Computed values

HSE06@PBE predicts that tetragonal hafnium oxide has a calculated widest band gap in the vicinity of the Fermi level of 6.478 eV and a calculated gap between the highest occupied and lowest unoccupied levels of 6.478 eV. Experiment gives HfO2 (monoclinic, P21/c) a band gap of 5.7 eV.
PBEsol gives a substitutional As impurity at the S site (AsS) in Y$_2$SSe$_2$ in P-6m2 (1 in every 7, with -1% equibiaxial strain parallel to (0001) in the ordered crystal's frame) a calculated widest band gap in the vicinity of the Fermi level of 0.526 eV and a calculated gap between the highest occupied and lowest unoccupied levels of 0.000 eV.
PBE predicts that neutral Li in an interstitial position (Li$_{i}$) in GeSi$_2$O$_6$ in C2 (36-site supercell) has a calculated widest band gap in the vicinity of the Fermi level of 3.706 eV and a calculated gap between the highest occupied and lowest unoccupied levels of 0.000 eV.
PBE+D3(BJ) gives Mo$_2$S$_2$SeTe in P3m1 a calculated widest band gap in the vicinity of the Fermi level of 0.317 eV and a calculated gap between the highest occupied and lowest unoccupied levels of 0.317 eV.
PBEsol predicts that a substitutional F impurity at the O site (FO) in ReO3-type tungsten trioxide (site fraction 1/24) has a calculated widest band gap in the vicinity of the Fermi level of 0.530 eV and a calculated gap between the highest occupied and lowest unoccupied levels of 0.000 eV. In the lab, undoped WO3 (P21/c) shows a band gap of 2.8 eV (approximate).
HSE06 gives Al2GaInN4 in P-42m a calculated widest band gap in the vicinity of the Fermi level of 3.131 eV and a calculated gap between the highest occupied and lowest unoccupied levels of 3.131 eV.
HSEsol predicts that MgZnO2 in R-3m (under +2.4% of biaxial strain in the (0001) plane ({111} on the underlying cubic axes)) has a calculated widest band gap in the vicinity of the Fermi level of 4.130 eV and a calculated gap between the highest occupied and lowest unoccupied levels of 4.130 eV. When Mg0.5Zn0.5O (alloy) is measured, the band gap is 4.5 eV (film).
r²SCAN predicts that a neutral O interstitial in KFeCl4 in P21/c (24-atom cell) has a calculated widest band gap in the vicinity of the Fermi level of 1.659 eV and a calculated gap between the highest occupied and lowest unoccupied levels of 1.659 eV.
r2SCAN+rVV10 predicts that LaY$_2$LuO$_6$ in Pm has a calculated widest band gap in the vicinity of the Fermi level of 4.459 eV and a calculated gap between the highest occupied and lowest unoccupied levels of 4.459 eV.
HSE06 predicts that HfZrGe$_2$O$_8$ in I-4 has a calculated widest band gap in the vicinity of the Fermi level of 5.841 eV and a calculated gap between the highest occupied and lowest unoccupied levels of 5.841 eV.
PBE gives a neutral O-site vacancy (VO) (site 3 of 3) in Mg$_3$ZnO$_4$ in P4/mmm (32-atom simulation cell, +1.6% equibiaxial strain parallel to (001)) a calculated widest band gap in the vicinity of the Fermi level of 1.948 eV and a calculated gap between the highest occupied and lowest unoccupied levels of 1.948 eV.
rev-vdW-DF2 gives a substitutional Sb impurity at the Te site (SbTe) (next to 3 W) in WMoTe$_4$ in P-6m2 (site fraction 1/16) a calculated widest band gap in the vicinity of the Fermi level of 0.584 eV and a calculated gap between the highest occupied and lowest unoccupied levels of 0.000 eV.